- (100)-oriented monoclinic Sn3AuSb surface (No. 14), film thickness 9.6 Å: WC work function 4.2 eV
- rhombohedral CrCsTe2 (No. 166): LDA (remark: doubtful: it includes the strain energy of another functional's geometry) formation energy from the elements -0.5 eV/atom
- Si4SOSe6 (Cm): HSE06+D3 computed E_gap 3.2 eV
- monoclinic LiCsTeBr4Cl2 (No. 5): PBEsol cell volume per atom 36 Å³ per atom
- orthorhombic AlInZnZr (No. 47), neutral In-on-Al antisite defect, 32 atoms per supercell: PBEsol mean density of states in a window of roughly ±0.4 eV centred on EF 0.275 states/eV per atom
- cubic columbium carbide, substitutional Mn on the Nb site, 1 out of 16: PBEsol mean density of states in a window of roughly ±0.4 eV centred on EF 0.411 states/eV per atom, spin polarization around the Fermi energy 5.81 %, maximum local spin moment 2.328 μ_B
- monoclinic ZnBa2O3 (No. 15), substitutional Bi on the Zn site, 1 out of 4: r2SCAN cell parameter a 6.055 Å, cell parameter along the b axis 11.55 Å, lattice parameter c 12.73 Å, doped-site bond distance d_avg, averaged over the 4 nearest neighbours 2.323 Å, change in cell volume per atom 6.274 %
- (010)-oriented monoclinic AlLa2Si surface (No. 11), film thickness 12.2 Å: HSE06 computed E_gap 0.0 eV
- triclinic Sn8Se7S (No. 1): rev-vdW-DF2 enthalpy of mixing ΔH_mix from the Cmc21 end members SnS and SnSe 2.098 meV/atom
- orthorhombic SnTiZr2O8 (No. 21): MACE-MPA-0 (machine-learned potential) VRH shear modulus G 38.11 GPa, isotropic Young's modulus in the Voigt–Reuss–Hill (VRH) scheme 105.5 GPa, highest phonon frequency at q = 0 for the cell used in the calculation 741.4 1/cm, enthalpy of mixing ΔH_mix from the I-4m2 end members ZrTiO4 and ZrSnO4 -5.557 meV/atom, isotropic Poisson ratio (VRH) 0.384, longitudinal wave velocity of the polycrystalline aggregate 6.543 km s⁻¹
- hexagonal Al9Ni2Sr (No. 191), neutral missing Al atom (2-fold site), 24 atoms per supercell: HSE06 mean density of states in a window of roughly ±0.4 eV centred on EF 0.208 states/eV per atom
- monoclinic Sc4GeTe4 (No. 12): r2SCAN cell parameter a 13.69 Å, cell parameter along the b axis 4.077 Å, lattice parameter c 10.09 Å, calculated density 5.212 g/cm3, mean nearest-neighbour distance 2.829 Å, conventional unit cell angle β 120.3 degrees
- V4Mn7NiGa4 (P-43m): BEEF-vdW (remark: doubtful: it includes the strain energy of another functional's geometry) formation energy from the elements -0.2 eV/atom
- rhombohedral TaZr3Y3N8 (No. 166), neutral native Y interstitial, 60-site supercell, all Δμ = 0 relative to the elemental phases: r2SCAN+SOC (remark: doubtful) defect formation energy -3.2 eV
- La6CN2 (P-1), (110) surface, 9.3 Å film: HISS (remark: doubtful: the cells may differ in a second way, such as a distortion that only some of them made, so their differences needn't come from the stated change) mean density of states in a window of roughly ±0.2 eV centred on EF 0.750 states/eV per atom
- orthorhombic Rh6ZrSc5 (No. 65): PBEsol mean density of states in a window of roughly ±0.4 eV centred on EF 0.515 states/eV per atom, VRH shear modulus G 54.43 GPa, isotropic Young's modulus in the Voigt–Reuss–Hill (VRH) scheme 146.2 GPa, isotropic Poisson ratio (VRH) 0.343, longitudinal wave velocity of the polycrystalline aggregate 5.382 km s⁻¹, transverse acoustic velocity vT in polycrystalline form 2.629 km s⁻¹